DFT results

With SCAN+rVV10, we obtain for a neutral Cu-on-Mg antisite in MgCuP (space group F-43m) (24-atom cell) (remark: doubtful) a net spin magnetization integrated over the cell of 0.404 μB and a maximum atom-resolved spin moment of 0.030 μB.

Calculations on Ta6NiGe2 (space group P-62m) with DFT (LDA) (remark: doubtful: the average over energy may be far from the value at the Fermi level itself, and can even change the other way) yield an electronic DOS in a window of about ±0.4 eV centered on the Fermi energy of 0.613 states/eV per atom.

With DFT-HSE06, we obtain for a neutral vacant Ti site in TiMo2Si2C5 (space group R3m) (periodic cell with 40 atoms) an electronic DOS in a window of about ±0.4 eV centered on the Fermi energy of 0.274 states/eV per atom.

With DFT-r2SCAN, we obtain for Hf replacing Sc in YScIn2N4 (space group C2/m) (site fraction 1/4) an a of 21.57 Å, a b of 3.321 Å, a lattice parameter c of 5.764 Å, an average distance from the impurity site to the 6 nearest atoms of 2.270 Å and a volumetric strain based on volume per atom of 0.081 %.